According to r2SCAN+rVV10, MnNi₇ (space group Fm3̄m) has a net magnetization of 1.05 μB/atom.
According to PBEsol, Ba2CoZnO2Se2 (space group P3m1) (remark: not the ground state) has a net magnetization of 0.37 μB/atom.
According to LDA, HfVO₄ (space group I4₁md) has a net magnetization of 0.17 μB/atom.
At the r2SCAN level, SrCuCrAs2 (space group F222) shows a net magnetization of 0.60 μB/atom.
At the HISS level, LaGdLu₂Co₄Si₄ (space group Imm2) (remark: doubtful: the cell isn't fully relaxed) shows a net magnetization of 1.20 μB/atom.
According to r2SCAN+rVV10, NbMoSe3Te (space group P3m1) (remark: doubtful: two programs disagree under rVV10) has a net magnetization of 0.14 μB/atom.
According to HSE06, LaCo (space group Cmcm) has a net magnetization of 0.27 μB/atom.
According to optB86b-vdW, MnCoPtNi (space group Pmmm) (+0.75% biaxial strain parallel to (001)) has a net magnetization of 1.11 μB/atom.
At the r2SCAN level, ZrMoTiTe₆ (space group R3) shows a net magnetization of 0.23 μB/atom.
At the mBJ level, NaLi₂MoF₆ (space group R3̄) ([0001] axis strained uniaxially by +3%) shows a net magnetization of 0.30 μB/atom.
At the HSE06 level, Ca₂IrNiO₆ (space group I4/m) (remark: doubtful: the run may have ended in a false, metastable or unconverged electronic or spin state) shows a net magnetization of 0.30 μB/atom.
At the SCAN+rVV10 level, Tl2VF6 (space group Fm-3m) (+1.6% uniaxial strain along [111], other dimensions held) shows a net magnetization of 0.11 μB/atom.